WC gives Y3Pd2Zn [P4/mmm] a N(E) within ~0.4 eV of EF of 0.714 states/eV per atom.
SCAN gives monoclinic AuCuSeS₃ [P2₁/m] a calculated largest energy gap near the Fermi level of 0.638 eV and a calculated energy separation between the highest filled and lowest empty states of 0.638 eV.
r2SCAN+SOC gives the (110) surface of LaSc2Al3 [P4/mmm] (12.2 Å film) a surface energy γ of 1.16 J m⁻².
DFT-r2SCAN predicts that a neutral vacancy on the Te sublattice (V_{Te}) (next to 2 Ti and 1 Zr) in a sheet of Zr₂TiTe₆ (27-atom supercell) has a N(E) within ~0.4 eV of EF of 0.465 states/eV per atom.
CHGNet 0.3.0 (machine-learned potential) gives a (112̄0)-oriented trigonal BaVRuO₆ surface [P312] (10.2 Å thick layer) (remark: not the ground state) a surface energy γ of 0.21 J m⁻².
DFT-HSE06 gives neutral antisite Li on the Ti sublattice (Li_{Ti}) in 3R-LiTiS₂ [R3̄m] (52-atom supercell) a N(E) within ~0.4 eV of EF of 0.333 states/eV per atom.
DFT-HSE06 gives a (0001)-oriented rhombohedral CdPbO₃ surface [R3̄] (10.0 Å thick layer) a calculated band gap of 1.81 eV.
vdW-DF-cx predicts that Sr3MgCd3La [I4/mmm] (remark: doubtful: it includes the strain energy of another functional's geometry) has a mixing energy relative to Sr₃Mg₄La and Sr₃Cd₄La in the P4/mmm structure of 2.777 meV atom⁻¹.
DFT-PBEsol predicts that a neutral vacancy on the Nb sublattice (V_{Nb}) in tetragonal Ta₂NbO₆ [P4₂/mnm] (relative to the pure elements, supercell of 36 atoms) has an energy of formation of 0.96 eV.
DFT (LDA) gives cubic Bi₅Se₈ [F4̄3m] a N(E) within ~0.4 eV of EF of 0.415 states/eV per atom, a polycrystalline shear modulus in the Voigt-Reuss-Hill approximation of 4.28 GPa, a VRH Young's modulus of 12.29 GPa, an elastic modulus C11 of 37.46 GPa, an elastic modulus C12 of 29.23 GPa and an elastic modulus C44 of 4.40 GPa.
revTPSS predicts that NbMoAs4 [P2/m] (remark: doubtful: it includes the strain energy of another functional's geometry) has an enthalpy of formation of -0.46 eV per atom.
rVV10 predicts that MnPSe4 [C2/m] has a calculated band gap of 0.00 eV.
rVV10 predicts that a freestanding sheet of monoclinic Sb₂SSeTe [C2/m] (2 monolayers) has a cleavage energy Ecl of 0.39 J m⁻².
MACE-MPA-0 (machine-learned potential) gives NbWMo4 [Cmm2] a cell volume per atom of 16.1 Å3/atom.
DFT-r2SCAN gives Sn substituting for Si in Mn5Si3-type Zr5Si3 [P63/mcm] (1 in 12) an a-axis length of 8.034 Å, a c of 5.595 Å, a mean dopant–neighbour distance over the 11 closest atoms of 3.006 Å and a volume change per atom of 1.551 %.
DFT-PBEsol gives a neutral vacancy on the Zn sublattice (V_{Zn}) (site 1 of 2) in hexagonal Sr₄Pd₅Zn₃ [P6̄m2] (relative to the pure elements, supercell of 36 atoms) an energy of formation of 1.04 eV.